crystal; space group; case; method; total energy with respect to the C2/m configuration with 46% unlike-atom pairs [meV/atom]
InSc3N4; C2/m; ordered C2/m structure with 38% unlike-atom pairs; r2SCAN; -1.397